Computed values

| Formula | Symmetry | Case | Method | Remark | Result |
|---|---|---|---|---|---|
| NaLiTi2O4 | C2/m | biaxial ε∥ = -2%, (001) plane | DFT (PBEsol) | - | density of states within about 0.2 eV of the Fermi level 0.448 states/eV per atom; energy relative to the unstrained cell 8.131 meV/atom; mean in-plane stress, positive in tension -6.524 GPa |
| Sc2Pd3Al3 | P-4m2 | biaxial ε∥ = +1.5%, (001) plane | DFT (PBEsol) | - | lattice constant a 3.973 Å; lattice constant c 8.266 Å; density 6.238 g/cm³; mean distance to the nearest neighbour 2.810 Å; shortest distance from Sc to its first shell of neighbours 2.809 Å; longest distance from Sc to its first shell of neighbours 2.905 Å |
| ScAlN2 | P3m1 | - | DFT (PBEsol) | - | density 3.383 g/cm³; mean distance to the nearest neighbour 1.940 Å; lattice constant a 3.327 Å; lattice constant c 5.118 Å; mean distance from the Sc site to its 4 nearest neighbours 2.049 Å |
| InAl2PAs2 | I-4m2 | - | DFT (PBEsol) | doubtful | static permittivity 13 |